Computed values

r2SCAN gives K2MgH2F2 [I4/mmm, tetragonal] a nearest neighbours (Mg–H) of 1.96 Å, a nearest neighbours (Mg–F) of 2.02 Å and a nearest neighbours (K–F) of 2.64 Å. r2SCAN gives BaCaZn2Ge2 [P-3m1] a formation energy of -0.61 eV per atom. r2SCAN+U predicts that La4V5Si4O22 [P-1, triclinic] has a shear modulus of 77.7 GPa, a Young's modulus of 201 GPa, a Poisson ratio of 0.29, a density of 5.08 g/cm³, a hydrostatic bulk modulus of 163 GPa and a universal anisotropy index of 0.30. r2SCAN+rVV10 gives Cs2RbAg3Bi2 [R-3m, rhombohedral] an electron mass (in the ab plane) of 0.28 m_e and an electron mass (along c) of 1.3 m_e. r2SCAN gives CaCu10In [Pmmm] a mean Bader charge (Ca) of 1.40 e, a mean Bader charge (Cu) of -0.19 e and a mean Bader charge (In) of 0.53 e. r2SCAN predicts that Mg8Pd2Ag [C2/m, monoclinic] (remark: metallic, and in good metals electrons carry most of the heat) has a bulk over shear modulus of 2.34, a longitudinal sound speed of 4.71 km/s, a transverse sound speed of 2.46 km/s, a mean sound speed of 2.75 km/s, a Debye temperature of 308 K and a minimum lattice thermal conductivity of 0.76 W/(m K). r2SCAN predicts that Rb3AuH4 [Pmmn, orthorhombic] has an electron mass (along b) of 0.35 m_e, an electron mass (along c) of 0.51 m_e and an electron mass (along a) of 0.62 m_e. r2SCAN gives Fe4Rh5Ir4 [I4/m, tetragonal] a formation energy of -0.09 eV per atom. r2SCAN gives Sc2NiPt3 [Cmmm, orthorhombic] a plasma frequency of 4.20 eV, a rms Fermi velocity of 5.51 ×10⁵ m/s, a resistivity times mean free path of 16.7 ×10⁻¹⁶ Ω m², a lowest plasma frequency of 3.62 eV, a highest plasma frequency of 4.55 eV and a resistivity times mean free path along best axis of 14.7 ×10⁻¹⁶ Ω m². r2SCAN predicts that Ag3MnSc3S8 [R-3m, rhombohedral] has a nearest neighbours (Mn–S) of 2.40 Å, a nearest neighbours (Sc–S) of 2.56 Å and a nearest neighbours (Ag–S) of 2.76 Å. r2SCAN+rVV10 gives ordered Cs0.5Rb0.5Au2P [I-4m2, tetragonal] a formation energy of -0.41 eV per atom. r2SCAN predicts that TiRu3Al2 [P4/mmm, tetragonal] (remark: metallic, and in good metals electrons carry most of the heat) has a bulk over shear modulus of 1.99, a longitudinal sound speed of 6.75 km/s, a transverse sound speed of 3.70 km/s, a mean sound speed of 4.13 km/s, a Debye temperature of 514 K and a minimum lattice thermal conductivity of 1.4 W/(m K). r2SCAN predicts that Y3AgAl3Si2 [P-62m, hexagonal] (remark: metallic, and in good metals electrons carry most of the heat) has an electronic thermal conductivity by Wiedemann Franz at 300 K of 14 W/(m K), a bulk over shear modulus of 1.69, a longitudinal sound speed of 5.84 km/s, a transverse sound speed of 3.36 km/s, a mean sound speed of 3.73 km/s, a Debye temperature of 410 K and a minimum lattice thermal conductivity of 0.95 W/(m K). r2SCAN gives CaYGa4 [P6/mmm, hexagonal] a volume of 21.9 Å³ per atom. r2SCAN+rVV10 gives ordered Ba0.5Sr0.25Ca0.25Te [P2/m, monoclinic] a volume of 38.7 Å³ per atom. r2SCAN gives BaRuAl4 [Pmma] a nearest neighbours (Ru–Al) of 2.38 Å and a nearest neighbours (Ba–Al) of 3.42 Å. r2SCAN gives ScPd7Sb2 [I4/mmm] a plasma frequency of 4.10 eV, a rms Fermi velocity of 6.52 ×10⁵ m/s, a resistivity times mean free path of 21.3 ×10⁻¹⁶ Ω m², a lowest plasma frequency of 3.95 eV, a highest plasma frequency of 4.38 eV and a resistivity times mean free path along best axis of 19.9 ×10⁻¹⁶ Ω m². r2SCAN+rVV10 shifted to the HSE06 gap predicts that Cs4HgAs2 [R-3m, rhombohedral] has a theoretical onset above band gap of 0.72 eV, an onset of direct absorption at 10 per μm of 2.36 eV, a direct absorption at 589 nm of 2.2 per μm and an efficiency of an ideal solar cell 0.5 μm thick by direct absorption of 13.4 %. r2SCAN gives TiPdZn [I4mm, tetragonal] a unscreened plasma energy of free electrons of 2.66 eV, a least unscreened plasma energy over polarisations of 1.93 eV, a lowest plasmon of 12.65 eV, a sunlight absorbed by an opaque piece of 48 %, a daylight through a 10 nm film of 28 % and a width of hyperbolic range of 0.01 eV. HSE06 predicts that C6H6N6S [P21/c] has a theoretical least direct gap of 4.77 eV and a theoretical band gap with spin-orbit coupling of 4.76 eV. r2SCAN predicts that AgCdF4 [I4/mcm] has a Neel temperature of 15 K, a mean field temperature of 20 K, a Curie Weiss temperature of -13 K, a magnon bandwidth of 12 meV, a fastest magnon speed of 7.1 km/s and a slowest magnon speed of 3.9 km/s. r2SCAN predicts that La2MoO6 [P2_1/c, monoclinic] has an electron density of states mass of 2.4 m_e, an effective density of conduction states at 300 K of 9.1e+19 per cm³, a distance to the next conduction band of 0.16 eV, a hole mass of 4.4 m_e, a hole density of states mass of 7.0 m_e and an effective density of valence states at 300 K of 4.6e+20 per cm³. r2SCAN+rVV10 predicts that Y3SiTe2 [Immm, orthorhombic] has a resistivity times mean free path along worst axis of 28.3 ×10⁻¹⁶ Ω m². r2SCAN predicts that Cs4KMg3F12 [Im-3m, cubic] has a volume of 16.6 Å³ per atom. r2SCAN+U shifted to the HSE06 gap predicts that MgNiF4 [Cmmm, orthorhombic] has a refractive index at 589 nm (along a) of 1.47, a refractive index at 589 nm (along b) of 1.46 and a refractive index at 589 nm (along c) of 1.49. r2SCAN predicts that SmDy2ErN4 [P2/m] has an electron density of states mass of 0.49 m_e, an effective density of conduction states at 300 K of 8.5e+18 per cm³, a distance to the next conduction band of 0.01 eV, a hole mass of 0.48 m_e, a hole density of states mass of 0.99 m_e and an effective density of valence states at 300 K of 2.5e+19 per cm³. r2SCAN gives the 193Ir Mössbauer spectrum of Y3IrCu3 [C2/m] an isomer shift against Ir metal (Ir) of 1.98 mm/s. r2SCAN+U predicts that CaCoPoO5 [C2/c, monoclinic] has an electron density of states mass of 0.49 m_e, an effective density of conduction states at 300 K of 8.6e+18 per cm³, a distance to the next conduction band of its spin of 1.13 eV, a hole mass of 24 m_e, a hole density of states mass of 21 m_e and an effective density of valence states at 300 K of 2.3e+21 per cm³. r2SCAN gives TiCu2Zn3 [P4/mmm, tetragonal] a volume of 13.4 Å³ per atom. r2SCAN gives La2Pt3GeSi4 [P-4m2, tetragonal] a states at the Fermi level per eV per atom of its element (La 5d) of 0.39, a states at the Fermi level per eV per atom of its element (La 4f) of 0.089, a states at the Fermi level per eV per atom of its element (Pt 5d) of 0.15, a states at the Fermi level per eV per atom of its element (Ge 4s) of 0.044, a states at the Fermi level per eV per atom of its element (Ge 4p) of 0.11 and a states at the Fermi level per eV per atom of its element (Si 3p) of 0.25. r2SCAN gives ScZr2Rh [I4/mmm, tetragonal] a reflectance (450 nm) of 50 %, a reflectance (550 nm) of 55 %, a reflectance (633 nm) of 59 % and a reflectance (650 nm) of 59 %. r2SCAN gives ScMgCoPt [F-43m, cubic] a sizes of spin moments (with spin-orbit coupling, Co) of 1.49 μB.